First-principles data

* AlCo2Mn (P4/mmm): DFT (r2SCAN) net magnetic moment 0.00 μB per atom [experiment: AlCo2Mn (Fm-3m): saturation moment per atom 1 μB]